Within r²SCAN+rVV10, F-43m AlAs(110) on P3121 GeO2(10-10) is found to have a closest atomic contact across the interface of 1.68 Å and an interface dipole of -1.12 eV.